According to r2SCAN meta-GGA, a neutral cobalt-site vacancy in tetragonal SrCo₂As₂ in I4/mmm (Co-rich chemical potentials) has an unrelaxed formation energy E_f of 0.60 eV and a change in total magnetization of 1.5 μB.
At the r2SCAN meta-GGA level, a neutral hafnium-site vacancy in tetragonal Hf₇ZrO₁₆ in I4̄m2 (Wyckoff position 2a at (0, 0, 0), Hf-rich limit) shows an unrelaxed formation energy E_f of 18.41 eV and a change in total magnetization of 2 μB.
At the r2SCAN meta-GGA level, a neutral strontium-site vacancy in orthorhombic Sr₃MgGeN₄ in Pnna (8e (0.11, 0.15, 0.41), Sr-rich environment) shows an unrelaxed formation energy E_f of 6.24 eV.
According to r2SCAN meta-GGA, a neutral manganese-site vacancy in CsCl-type MnRh (Mn-rich chemical potentials) has an unrelaxed formation energy E_f of 2.83 eV and a change in total magnetization of 5 μB.
According to r2SCAN meta-GGA, a neutral scandium-site vacancy in monoclinic Sc₅SeS₅ in C2/m (Wyckoff position 2a at (0, 0, 0), Sc-rich limit) has an unrelaxed formation energy E_f of 1.83 eV and a change in total magnetization of 0.0 μB.
According to r2SCAN meta-GGA, a neutral aluminum-site vacancy in orthorhombic Fe₅Al₆ in Immm (8l site at (0, 0.28, 0.16), under Al-rich conditions) (remark: ends as Fe on Al's site beside a vacancy of Fe) has an unrelaxed formation energy E_f of 2.49 eV and a change in total magnetization of 1.4 μB.
At the r2SCAN meta-GGA level, a neutral selenium-site vacancy in stannite Cu₂ZnGeSe₄ in I4̄2m (Se-rich chemical potentials) shows an unrelaxed formation energy E_f of 3.20 eV and a change in total magnetization of 0.0 μB.
At the r²SCAN+rVV10 level, a neutral tellurium-site vacancy in cubic Cd₇ZnTe₈ in F4̄3m (16e (0.87, 0.87, 0.87), Te-rich environment) shows an unrelaxed formation energy E_f of 3.80 eV and a change in total magnetization of 0.0 μB.
According to r2SCAN meta-GGA, a neutral oxygen-site vacancy in hexagonal Ba₃YIr₂O₉ in P6₃/mmc (Wyckoff site 6h, x = 0.51, y = 0.02, z = 0.25, oxygen-rich growth) has an unrelaxed formation energy E_f of 3.65 eV and a change in total magnetization of 1 μB.
According to r²SCAN+rVV10, a neutral zinc-site vacancy in tetragonal Cd₃ZnTe₄ in I4̄2m (Zn-rich chemical potentials) has an unrelaxed formation energy E_f of 2.92 eV and a change in total magnetization of 0.0 μB.
According to r2SCAN meta-GGA, a neutral manganese-site vacancy in Heusler Pd₂MnIn (Mn-rich chemical potentials) has an unrelaxed formation energy E_f of 1.54 eV and a change in total magnetization of -4.2 μB.
At the r²SCAN+rVV10 level, a neutral silicon-site vacancy in trigonal GeSiTe₃ in P3̄1m (Si-rich chemical potentials) shows an unrelaxed formation energy E_f of 2.95 eV.